bare amorphous InGaZnO₄ substrate, intact adsorbed SiH2Cl2, surface coverage 0.86 nm⁻²; r²SCAN on r²SCAN+rVV10 geometries (remark: one small patch, and a learned potential made the glass; at best metastable, as a reacted form is lower); shift of the vacuum level by the adsorbate (relative to the adsorbate-free surface): -0.80 eV
bare monoclinic ZrO2(-111), intact adsorbed SiMe2(NMe2)2, coverage 0.75 per nm²; r²SCAN on r²SCAN+rVV10 geometries; shift of the vacuum level by the adsorbate (relative to the adsorbate-free surface): -1.09 eV
(101) surface of α-cristobalite SiO₂ with a single-silanol density of 4.9 nm⁻², adsorbed product of the step O-AlCl2* + NH3 → O-AlCl(NH2)* + HCl (earlier: AlCl3 monomer binds at O-H and loses Cl as HCl), surface coverage 0.61 nm⁻²; r²SCAN on r²SCAN+rVV10 geometries (remark: the product may have lower forms); shift of the vacuum level by the adsorbate (relative to the adsorbate-free surface): -0.06 eV
Si(100)-(2×1), with one H on each dimer atom, reacted Co(CO)3(NO) (inserted into a surface Si-Si bond), coverage 0.85 per nm²; r²SCAN on r²SCAN+rVV10 geometries (remark: other products may be lower); shift of the vacuum level by the adsorbate (relative to the adsorbate-free surface): 0.32 eV
amorphous Al2O3 with 7.2 OH per nm², intact adsorbed EtCOOH, coverage 0.90 per nm²; r²SCAN on r²SCAN+rVV10 geometries (remark: one small patch, and a learned potential made the glass; the surface is metastable, as it has a lower form); shift of the vacuum level by the adsorbate (relative to the adsorbate-free surface): -0.57 eV
bare monoclinic HfO2(-111), adsorbed product of the step HfCl3* → HfCl2* + Cl* (earlier: HfCl4 dissociates at its bond to Cl), coverage 0.76 per nm²; r²SCAN on r²SCAN+rVV10 geometries (remark: the product may have lower forms); shift of the vacuum level by the adsorbate (relative to the adsorbate-free surface): 1.07 eV
β-Si3N4(0001) with 6.0 NH2 and 6.0 NH per nm², adsorbed product of the step N-H* + SiH2(NEt2)2 → N-SiH2(NEt2)* + HNEt2, coverage 0.67 per nm²; r²SCAN on r²SCAN+rVV10 geometries (remark: the product may have lower forms); shift of the vacuum level by the adsorbate (relative to the adsorbate-free surface): 0.12 eV
Si0.5Ge0.5(100)-(2×1), with one H on each dimer atom, intact adsorbed HfCl4, coverage 0.82 per nm²; r²SCAN on r²SCAN+rVV10 geometries (remark: one random arrangement of the alloy); shift of the vacuum level by the adsorbate (relative to the adsorbate-free surface): 0.42 eV